{"formula": "amorphous In-Ga-Zn oxide (In:Ga:Zn = 3:2:1)", "case": "O atom (of a hydroxyl; neighbours In at 2.20 Å (which has 6 O), In at 2.21 Å (5 O); H at 1.002 Å; 1.0 Å from the defect) at interstitial H (charge +1; as a hydroxyl; nearest metals In at 2.4 Å, In at 2.6 Å, Ga at 3.0 Å, In at 3.1 Å and In at 3.3 Å)", "xc": "HSE06 on r2SCAN geometries", "remark": "such values missed their lab check; a learned potential made the glass", "C_Q (e²qQ/h) of ¹⁷O [MHz]": 5.06, "EFG asymmetry parameter η": 0.54}
{"formula": "chlorinated α-Al2O3(0001) with terminal Cl at 5.1 nm⁻² and bridging OH at 5.1 nm⁻²", "case": "reaction O-H* + Ti(OiPr)4 → O-Ti(OiPr)3* + iPrOH (first ligand exchange), 1.37 nm² slab cell", "xc": "rev-vdW-DF2//r2SCAN+rVV10", "remark": "r2SCAN+rVV10 missed its lab check on barriers; a higher saddle may lie on the way; a lower path may exist; the saddle covers only a later part of the step", "reaction barrier starting from an intermediate, E_act [eV]": 3.40, "E_TS relative to separated reactants [eV]": 1.68}
{"formula": "amorphous In-Ga oxide (In:Ga = 1:5)", "case": "O atom (bonded to 1 In and 2 Ga; 2.76 Å from the defect) at an O vacancy (charge 0; the missing O was bonded to 3 Ga; nearest metals Ga at 1.4 Å, Ga at 1.7 Å, Ga at 2.8 Å, Ga at 3.1 Å and Ga at 3.3 Å)", "xc": "r2SCAN meta-GGA", "remark": "such values missed their lab check; a learned potential made the glass; includes a lasting rearrangement of the glass", "C_Q (e²qQ/h) of ¹⁷O [MHz]": 6.18, "EFG asymmetry parameter η": 0.43}
{"formula": "CH2NH2* → CH2* + NH2* on Si-terminated Mo5Si3(110)", "xc": "rev-vdW-DF2", "remark": "this method missed its lab check", "energy barrier for the surface reaction from the adsorbed initial state [eV]": 1.16}
{"formula": "shorted capacitor of monoclinic (P21/c) ZrO2 (001) between Ni(001) electrodes", "case": "8 cation planes, clamped to the polar-phase lattice, diad axis a along the polar phase's long axis, fcc nickel electrodes lattice-matched to the film, ideally abrupt, monodomain", "xc": "r2SCAN+rVV10", "remark": "the same calculation in HSE06 missed its lab check", "electron barrier height averaged over both interfaces [eV]": 1.10, "hole injection barrier averaged over the top and bottom electrodes [eV]": 3.10}
{"formula": "a-InZnO (In:Zn = 2:1)", "case": "O atom (bonded to 2 In and 2 Zn at 2.01 to 2.38 Å), no defects, quench #7", "xc": "HSE06 on r2SCAN geometries", "remark": "such values missed their lab check; a learned potential made the glass", "C_Q (e²qQ/h) of ¹⁷O [MHz]": 3.28}
{"formula": "Co", "sg": "P63/mmc", "case": "free-standing 0.79 nm thick (0001) film, 4 atomic layers, with 9.6 N atoms/nm² adsorbed in an ordered layer on the top face, 300 K, current along [1-100]", "xc": "DFT (PBEsol)", "remark": "not checked against measurements; a lower magnetic state may have been missed", "G_ball/W [G₀/nm]": 11.0, "area-specific ballistic conductance G_bal/A [×10¹⁵ S/m²]": 1.08, "ballistic conductance per unit area relative to bulk": 0.991, "σ/σ_bulk (same constant τ)": 0.652, "majority-spin fraction of the ballistic conductance [%]": 41, "ballistic conductance normalised by that of the bare film for the same transport direction": 0.895}
{"formula": "Ti–N bond scission by HF(aq) in the TiF3-NHTi(OH)3 cluster model of an oxidized Ti nitride surface", "case": "with 3 extra explicit water molecules and 1 M etchant, route where the new group first attaches to the metal", "xc": "LC-ωPBE-D3(BJ)/SMD//B3LYP-D4", "remark": "this method missed its lab check; includes the metal's uptake of water; the metal may hold too few waters; forms with a further bridge, which can be much lower, were left out", "relative Gibbs energy of the pre-reactive complex (25 °C, separated reactants as zero) [kJ mol⁻¹]": -80.6, "first transition-state free energy with respect to infinitely separated reactants (titanium–fluorine bond formation and hydrogen transfer, 25 °C) [kJ mol⁻¹]": -54.3, "G_rel of the intermediate after coordination of a new non-water ligand to the metal and before bond cleavage (25 °C, reference: separated reactants) [kJ mol⁻¹]": -107.6, "ΔG_TS2 relative to the free reactants (Ti-N breaking, T = 25 °C) [kJ mol⁻¹]": -69.4, "G(product complex) − G(separated reactants) at 25 °C [kJ mol⁻¹]": -157.5}
{"formula": "amorphous InGaZnO4 surface at a coverage of 6.9 OH per nm²", "case": "C atom (bonded to 2 H, N and C; one of 4 alike) of intact adsorbed Hf(NEtMe)4, 0.43 nm⁻² coverage", "xc": "PBEsol ΔSCF on r2SCAN+rVV10 geometries", "remark": "its lab check passed, but had no case like this; one small patch, and a learned potential made the glass; the surface is metastable, as it has a lower form; at best metastable, as a reacted form is lower", "BE(C 1s) relative to E_vac of the surface prior to adsorption (single-line experimental calibration) [eV]": 290.20}
{"formula": "amorphous SiO2 surface at a coverage of 4.1 OH per nm²", "case": "Al atom (in AlBr; bonded to Br, and to 3 O of the surface) of the adsorbed product of the step O-H* + O-AlBr2* → (O)2AlBr* + HBr (earlier: AlBr3 monomer binds at O-H and loses Br as HBr), 0.69 nm⁻² coverage", "xc": "r2SCAN ΔSCF on r2SCAN+rVV10 geometries", "remark": "not checked against measurements; one small patch, and a learned potential made the glass; the surface is metastable, as it has a lower form; the product may have lower forms", "ΔBE(Al 2p3/2) vs. gas-phase AlBr3 (reference Al bonded to 3 Br) [eV]": -1.37, "ΔBE_initial(Al 2p3/2) vs. Al bonded to 3 Br in AlBr3(g) [eV]": -1.20, "electronic relaxation part of the aluminum 2p3/2 XPS shift, referenced to Al attached to 3 Br in AlBr3 vapour [eV]": -0.17}
{"formula": "an intermediate of the gas-phase ligand exchange Rh(EtCp)(CO)2 + Al(CH3)3 → Rh(CH3)(CO)2 + Al(EtCp)(CH3)2", "case": "singlet, with both the old and the new bonds", "xc": "PBE0-D3(BJ)//ωB97X-D3(BJ)", "remark": "not checked against measurements", "ΔH(298 K) relative to separated reactants [kJ mol⁻¹]": 14.0}
{"formula": "single titanium adatom on a bare MgO(100) surface", "xc": "rev-vdW-DF2", "remark": "the same calculation in r2SCAN+rVV10 missed its lab check on metal adatoms", "ΔE_ads from the free atom (negative = exothermic) [eV]": -1.777}
{"formula": "ZrHfO4", "sg": "Cmmm, #65", "case": "Hf-site Ag (Ag_Hf)", "xc": "r2SCAN with HSE06 band edges", "zero-phonon line energy E_ZPL for capture of an electron by the defect with charge -2 [eV]": 2.66, "Franck–Condon relaxation energy on electron trapping by the -2 charge state [eV]": 1.03, "mean phonon energy ħω for electron capture at q = -2 [meV]": 68, "lower bound on the HR factor for electron capture at charge -2": 15.1, "classical NMP barrier (e⁻ capture, initial charge state -2) [eV]": 0.65, "300 K emission peak width (FWHM) for capture of a CBM electron by the -2 charge state [eV]": 0.67}
{"formula": "diamond cubic Si", "sg": "Fd-3m", "case": "interstitial C next to interstitial N, net spin 1 μB at charge 0 and 0 μB at charge -1", "xc": "r2SCAN meta-GGA", "mass-weighted displacement ΔQ between charge states 0 and -1 [amu^½ Å]": 0.69, "maximum atomic displacement between charge states 0 and -1 [Å]": 0.05}
{"formula": "a free-standing (001) film of 6 cation layers cut from antipolar orthorhombic (Pbca) Hf0.5Zr0.5O2", "case": "indexed on a 10.0 × 5.2 × 5.1 Å cell, Hf and Zr in alternate planes, bare, doped with 1 Sr for Hf and 1 O vacancy per 53 Å² cell, dopants in the middle layers", "xc": "LDA on r2SCAN+rVV10 geometries", "remark": "not checked against measurements; the doped film is only metastable; includes a rearrangement of a face", "dopant formation energy with rock-salt SrO as source and monoclinic HfO2 as sink [eV per Sr]": 0.829, "size of the change in the vacuum-level discontinuity caused by doping [eV]": 0.24}
{"formula": "Al3O3N in non-crystalline form", "case": "reaction Al-O + H2 → Al-H + H-O of one molecule with one Al-O bond, at one 1.84 Å bond picked as typical, with the attacked Al bonded to 3 O and 1 N, and the leaving O to 3 Al at angles of 112° and 141° to the bond, in the product", "xc": "r2SCAN+rVV10", "remark": "a learned potential made the glass; other bonds change too; the molecule falls apart with no barrier", "interatomic distance from the attacked Al center to the leaving-group O [Å]": 2.88, "r(Al_attacked–H_mol) for the molecule's attacking atom [Å]": 1.75, "distance d(H–H) between the molecule's attacking atom and the atom being transferred [Å]": 1.17, "O(leaving)–H(transferred) distance [Å]": 1.02}
{"formula": "Zr atom occupying an Ti site in amorphous Ti38B25N37", "case": "site-averaged", "xc": "PBEsol on r2SCAN geometries", "remark": "not checked against measurements; a learned potential made the glass", "E_f of the substitutional defect relative to bulk Zr and bulk Ti [eV]": 0.35}
{"formula": "In atom occupying an Nb site in amorphous NbN", "case": "site-averaged", "xc": "r2SCAN meta-GGA", "remark": "not checked against measurements; a learned potential made the glass; some hops end in hardly any well; sites were chosen for an easy hop of the host's atom", "vacancy exchange barrier with a neighboring Nb vacancy [eV]": 0.56}
{"formula": "interstitial O near the interface of amorphous Al2O3 on amorphous In3GaZn2O8", "case": "2.7 Å into the amorphous In3GaZn2O8 from interface 1, bonded to 1 In + 1 O + 1 Zn at charge +1, bonded to 2 Ga + 1 In at charge -2, Fermi level at the VBM of amorphous In3GaZn2O8, against O2 molecules", "xc": "HISS", "remark": "one site in one model; the defect moves or rebonds away from this site; not converged with the cell's size; not checked against measurements", "E^f (q = 0) [eV]": 0.85}
{"formula": "V_O + N near the interface of a-La2O3 on a-SiO2", "case": "z = 1.8 Å into amorphous La2O3, with z = 0 at interface 1", "xc": "r2SCAN meta-GGA", "remark": "one site in one model; shallow levels aren't counted; the passivant doesn't stay bonded at the defect; the defect moves or rebonds away from this site; includes a wider rearrangement of the stack; a more oxidized form may be more stable; its depth differs with its charge", "stable charge state at the VBM of amorphous La2O3 [e]": 5, "charge state of lowest formation energy at the conduction band minimum of amorphous La2O3 [e]": -1}
{"formula": "NiAl", "sg": "Pm-3m", "case": "randomly placed Mg atoms on Al sites, 25.0 per 100 lattice sites, or 50% of the Al sites", "xc": "DFT (PBEsol)", "r.m.s. atomic displacement √⟨u²⟩ relative to the lattice sites [Å]": 0.10, "maximum principal strain of any cell against the equal-volume ideal crystal, uncertainty up to 2 percentage points [%]": 0.6}
{"formula": "gaseous Hf(NMe2)3(OSiH3)", "case": "name: tris(dimethylamido)(siloxo)hafnium", "xc": "binary-encounter-Bethe (BEB) theory on Hartree-Fock orbitals with an ωB97M-V threshold", "remark": "not checked against measurements", "Maxwellian electron-impact ionization rate coefficient at T_e = 2 eV [m³/s]": 1.2e-15, "Maxwellian electron-impact ionization rate coefficient at T_e = 3 eV [m³/s]": 7.5e-15, "Maxwellian electron-impact ionization rate coefficient at T_e = 5 eV [m³/s]": 4.4e-14, "Maxwellian electron-impact ionization rate coefficient at T_e = 10 eV [m³/s]": 2.2e-13}
{"formula": "4H-SiC", "case": "complex formed by Si-site Be and C-site F (Be_Si–F_C), 4H polytype, charge 0, spin 1/2, on the hexagonal site of Si and the quasi-cubic site of C, about C1 symmetry, nucleus: Si with 4 C at 1.84 to 1.91 Å, 3.12 Å from the atom with the most spin", "xc": "PBEsol on HSE06 geometries", "remark": "this charge is never the stable one", "N↑ − N↓ in the atom's Voronoi cell [electrons]": 0.016}
{"formula": "third intermediate in the aqueous cleavage of the Ge-O bond of Ge(OH)F2-OSiH3 (a cluster model of SiGe's oxide) by F⁻", "case": "3 further explicit waters, etchant at 1 mol/L, associative path; at this point: adduct", "xc": "B3LYP-D4/C-PCM", "Ge–O distance to the leaving group [Å]": 1.923}
{"formula": "CoSi2", "sg": "Fm-3m", "case": "H trapped at a vacancy of Si, H next to 1 Si and 2 Co", "xc": "RPBE on rescaled r2SCAN geometries", "remark": "not checked against measurements", "interstitial H–vacancy binding energy without zero-point correction (positive = attractive) [eV]": 0.77, "energy released when the vacancy captures an interstitial H atom (positive if exothermic, with r²SCAN zero-point correction) [eV]": 0.82}
{"formula": "am-Ga2O3", "case": "Ga atom (bonded to 5 O; 2.00 Å from the defect) at an O vacancy (charge +2; the missing O was bonded to 3 Ga; nearest metals Ga at 1.7 Å, Ga at 2.0 Å, Ga at 2.8 Å, Ga at 3.3 Å and Ga at 3.3 Å)", "xc": "LAK on r2SCAN geometries", "remark": "such values missed their lab check; a learned potential made the glass; includes a lasting rearrangement of the glass", "⁷¹Ga quadrupole coupling constant (C_Q) [MHz]": 25.6}
{"formula": "Re", "sg": "P6_3/mmc, #194", "case": "freestanding 0.89-nm-thick (0001)-oriented thin film, 4 atomic layers thick, [1-100] transport direction, T = 300 K", "xc": "RPBE on rescaled r2SCAN geometries", "remark": "not checked against measurements", "G_ball/W [G₀/nm]": 12.8, "area-specific ballistic conductance G_bal/A [×10¹⁵ S/m²]": 1.10, "ballistic conductance per unit area relative to bulk": 1.00, "σ/σ_bulk (same constant τ)": 1.23}
{"formula": "gaseous Mo(NCMe)", "case": "name: (acetonitrile)molybdenum", "xc": "ωB97M-V//ωB97X-D3(BJ)", "remark": "not checked against measurements; a ground state's spin is unsure; the ion may have a lower form", "adiabatic electron affinity EA_ad [eV]": 0.62}
{"formula": "cyclo[CH2CH2CH2CH2CH2CH2] on C49-phase TiSi2(021), Si-terminated, axes a < c < b", "xc": "optB88-vdW//rev-vdW-DF2", "remark": "the same calculation in rev-vdW-DF2 missed its lab check", "E_ad (negative = bound) [eV]": -0.51, "formation energy relative to CH4(g) and H2(g) [eV]": 3.32}
{"formula": "SiHCl3 adsorbed on Si-terminated MnP-type RhSi(011) (axes b < a < c) precovered with 10.1 F per nm²", "case": "simulation cell of 1.58 nm² in the surface plane", "xc": "r2SCAN+rVV10//rev-vdW-DF2", "remark": "the same calculation in rev-vdW-DF2 missed its lab check on clean surfaces; the surface itself rearranges; the layer rearranges into a lower form than its reference; may include a further rebuilding of the surface; it binds differently on the clean surface", "change in adsorbate binding energy from the clean surface (positive = weakened, negative = strengthened) [eV]": -0.02}
{"formula": "initially bare Ru(10-10), after adsorbing 8.7 S per nm²", "case": "reaction S(g) → S(surface), 0.92 nm² cell", "xc": "RPBE//r2SCAN+rVV10", "remark": "r2SCAN+rVV10 missed its lab check; r2SCAN+rVV10's magnetism here may be an artefact", "mean ΔE_rxn from zero up to this coverage [eV]": -5.03}
{"formula": "InF3 (01-12)", "case": "ligand transfer F* + AlCl(CH3)2 → CH3* + AlFCl(CH3), which hands CH3 to a top In atom (originally bonded to 6 F; already with 2 CH3 in place of as many F), lateral cell area of 1.17 nm²", "xc": "RPBE//r2SCAN+rVV10", "remark": "r2SCAN+rVV10 missed its lab check on barriers; a higher saddle may lie on the way; a lower path may exist; other bonds change too; the barrier may be largely the molecule's release from another site", "intrinsic activation energy (relative to the adsorbed reactant) [eV]": 1.07, "transition state energy with respect to the separated reactants [eV]": -0.34, "E_TS − E_products(ads) [eV]": 2.15, "max_(i<j) (E_j − E_i) along the reaction path, including desorption [eV]": 1.43}